Computed values

According to DFT (r2SCAN), orthorhombic CsBeBr₂Cl in Cmc2₁ has a maximum zone-centre phonon frequency ω_max of the modelled cell of 551.4 cm^-1 and an alloy formation enthalpy from the Cmc21 parent compounds CsBeCl₃ and CsBeBr₃ of 0.674 meV atom⁻¹.
At the MACE-MPA-0 (machine-learned potential) level, hexagonal TiZrCGe in P-6m2 shows a formation enthalpy of -0.78 eV per atom.
According to DFT (r2SCAN), cubic Mn₆InGaC₂ in Fm-3m (-1% [001] uniaxial strain) (remark: without LO-TO splitting) has a highest phonon wavenumber at q = 0 (without LO–TO splitting) of 655 cm^-1.
At the PET-OMAD-S+D3(BJ) (machine-learned potential) level, triclinic InPS₃Se in P1 (-1.5% [001] uniaxial strain) shows a strain energy of 0.676 meV atom⁻¹ and a longitudinal stress in uniaxial tension (+) or compression (−) of -0.621 GPa.